First-principles data

We ran DFT (r2SCAN) on CoFe₈Ni₂Pt₅ (P1) (two dopants in close proximity) and found that its d_min(Co–Co) is 2.729 angstrom.